formula	space group	method	mean bond length between the Zn site and its 5 nearest neighbours [Å]
ZnSbAs2	Cm	DFT-PBEsol	2.559